First-principles data

When CdZnSnPbAs4 (I-4, #82) is calculated with r²SCAN, the energy of mixing from CdZnSn2As4 and CdZnPb2As4 in the I-4 structure is 3.352 meV/atom.